First-principles data

rev-vdW-DF2 gives the band of the bend of CH bonded to two O (the lower in wavenumber of 2 such; one mode per cell) at the reacting site after the step O-Ru(C5H5)* + HCOOH → O-Ru(O2CH)* + CpH (earlier: RuCp2 binds at O-H and loses Cp as CpH) on α-cristobalite SiO2(101) with 4.9 single silanols per nm² (1.6 nm² cell) (remark: such values missed their lab check in r2SCAN+rVV10; the product may have lower forms) a harmonic wavenumber of 933 cm-1.
DD-PBE0 on HSE06 geometries predicts that Fe in an interstitial position in ZB GaAs (charge +1, spin 3/2, about C3v symmetry, nucleus: As with 4 Ga at 2.47 to 2.53 Å and 1 Fe at 2.78 Å, 2.78 Å from the atom with the most spin, mean of 3 alike) has a quadrupole coupling eQVzz/h of ⁷⁵As of 23.5 MHz and a net spin on the atom (in its Voronoi cell) of 0.023 electrons.
ωB97M-V/SMD//B3LYP-D4 gives Si-O bond cleavage in SiF3-OH by H3PO4 in aqueous solution (3 extra explicit H2O, [etchant] = 1 M, associative pathway) (remark: this method missed its lab check) an electronic energy of the second transition state relative to the separated reactants (H transfer) of -34.7 kJ/mol and an electronic energy of the product complex relative to the separated reactants of -24.0 kJ/mol.
LAK on r²SCAN geometries predicts that an O atom (neighbours Ga at 1.85 Å (which has 3 O), Ga at 1.90 Å (4 O), Zn at 2.07 Å (4 O); 3.34 Å from the defect) at an O vacancy holding one H (charge 0; as H on metal; the missing O was bonded to 2 In, 1 Ga and 1 Zn; nearest metals In at 1.9 Å, In at 2.5 Å, Zn at 2.6 Å, Ga at 2.9 Å and Zn at 3.4 Å) in amorphous InGaZnO4 of low density (4.75 g/cm³) (remark: a learned potential made the glass; it may ionize in a larger cell; this form is never the stable one in HSE06) has a net s spin on the atom (in its PAW sphere) of 0.010 electrons and a net p spin on the atom (in its PAW sphere) of 0.050 electrons.
optB86b-vdW on r²SCAN geometries gives an Y dopant on a Ni site in Ni2Al3 (P-3m1, trigonal) (remark: not checked against measurements) a solution energy (against bulk Y and bulk Ni) of 3.17 eV.
optB88-vdW//rev-vdW-DF2 predicts that the dissociation of adsorbed CH3CH(CH3)NC(CH2)NCH(CH3)CH3 into adsorbed CH3CH(CH3)NC(CH)NCH(CH3)CH3 and H on the Co/Si-terminated CoSi2(110) surface (remark: the same calculation in rev-vdW-DF2 missed its lab check) has an activation barrier from the adsorbed reactant of 0.80 eV.
RPBE ΔSCF on r²SCAN+rVV10 geometries gives an N atom (in C6H18N3Ti; bonded to 2 C and Ti) of reacted TiCp(NMe2)3 (split into C6H18N3Ti (on Si and Ti) and C5H5 (on Ti)) on bare C54-TiSi2(001) (coverage 0.64 per nm²) (remark: not checked against measurements; the thin slab distorts; the surface is metastable, as it has a lower form; other products may be lower; a charge-transfer final state, so the main line may lie higher) a core-level N 1s binding-energy shift (relative to N bonded to 2 C and Ti in gaseous TiCp(NMe2)3, after adding the adsorbate-free surface's work function) of -1.21 eV.
rev-vdW-DF2 gives CHC(O)CC(O)O* → CC(O)CC(O)O* + H* on Ir(100) (remark: not checked against measurements) a reaction energy (each species adsorbed separately) of 0.24 eV.
r2SCAN predicts that an O atom (bonded to 2 In and 1 Ga; 2.79 Å from the defect) at an O vacancy holding one H (charge +1; as H on metal; the missing O was bonded to 4 In; nearest metals In at 2.1 Å, In at 2.1 Å, In at 2.4 Å, In at 2.5 Å and Ga at 3.4 Å) in amorphous In-Ga oxide (In:Ga = 2:1) (remark: not checked against measurements; a learned potential made the glass; without the cell's charged background, about 0.2 eV higher per unit of positive charge; with the core hole its sign may differ) has an initial-state O 1s binding-energy shift (relative to its element's mean in the defect-free film) of -0.22 eV and an initial-state O 1s binding-energy shift (relative to the same atom without the defect) of 0.27 eV.
r²SCAN on r²SCAN+rVV10 geometries predicts that a free-standing ZrO2 slab (parent phase: polar orthorhombic Pca21, orientation: (001), cation layers: 8) ([001] polar axis, 1×2 in-plane supercell, 1 extra O²⁻ on the positive surface and 1 missing from the negative surface per 53 Å²) (remark: not checked against measurements; rough, as the bare film leaves this phase) has an energy change from the bare film (per pair of charges put on the faces, negative if favorable) of 3.156 eV.
PBEsol predicts that the band of the bend of OH bonded to two Hf (the higher in wavenumber of 2 such; one mode per cell) at the reacting site before the step O-H* + O-MoO2Cl* → (O)2MoO2* + HCl (earlier: MoO2Cl2 binds at O-H and loses Cl as HCl) on hydroxylated monoclinic HfO2(001), with 7.6 bridging OH per nm² (1.1 nm² cell) (remark: such values missed their lab check in r2SCAN+rVV10) has a harmonic wavenumber of 1241 cm-1.
HSE06 gives an Y dopant on an Al site paired with a Zr dopant on an Al site in wurtzite AlN (most favourable atomic arrangement for each defect charge) (remark: its two charges lie on unlike sites or axes; not checked against measurements) a transition level above valence band (0/-1) of 4.92 eV, a pressure coefficient of the transition level's height above the valence band (0/-1) of 7 meV/GPa and a pressure coefficient of the transition level's depth below the conduction band (0/-1) of 36 meV/GPa.
r²SCAN+rVV10 predicts that a free-standing Hf0.5Zr0.5O2 slab (parent phase: polar orthorhombic Pca21, orientation: (101), cation layers: 8) (polar axis along c, alternating Hf/Zr layers, 1 F⁻ added to the positive face and 1 F substituted for O on the negative face per 1×2 cell (74 Å²)) (remark: not checked against measurements; the bare film is only metastable) has a change in ionisation energy from the bare film (from the bulk band edge, mean of both faces) of 0.72 eV.
HSE06 on r²SCAN geometries predicts that an O atom (bonded to 1 Ga and 3 Zn; 3.01 Å from the defect) at an O vacancy holding two H (charge +2; as one H on metal and a hydroxyl; the missing O was bonded to 1 In, 1 Ga and 2 Zn; nearest metals Zn at 2.0 Å, Zn at 2.0 Å, In at 2.2 Å, Ga at 2.4 Å and Zn at 3.4 Å) in amorphous In-Ga-Zn oxide (In:Ga:Zn = 1:1:2) (remark: such values missed their lab check; a learned potential made the glass) has a quadrupole coupling C_Q of ¹⁷O of 3.48 MHz.
r2SCAN gives Zn on Ga's site next to interstitial F in wurtzite GaN (P63mc) (charge -1, Cs symmetry, local vibrational mode: the 3rd highest of 6, mostly of atoms other than the defect's F) (remark: may lie within the host's longitudinal optical band) a harmonic wavenumber of 755 cm-1.
RPBE//r²SCAN+rVV10 predicts that the reaction N(surface) + 3/2 Br2(g) → 3 Br(surface) + 1/2 N2(g) on initially pristine (10-10) surface of β-Si3N4 in which 2.3 nitrogen atoms per nm² have each been exchanged for 3 Br (1.32 nm² slab cell) (remark: not checked against measurements; a rebuilt layer, which a real surface needn't reach) has a mean reaction energy (from zero up to this coverage) of -4.23 eV.